Calculated properties

compound & case & method & shortest interfacial O-Ge bond, adsorbate O to substrate Ge [Å] & shortest H-bond donated by the adsorbate (O–H···O, H···acceptor distance) [Å] & maximum adsorption-induced O–H bond length change [Å] & maximum adsorption-induced C–O bond length change [Å] & maximum adsorption-induced C–H bond length change [Å] \\
\hline
MeOH adsorbed on bare rutile GeO2(110) & coverage 0.93 per nm², intact & r²SCAN+rVV10 & 1.99 & 1.64 & 0.060 & 0.029 & -0.007 \\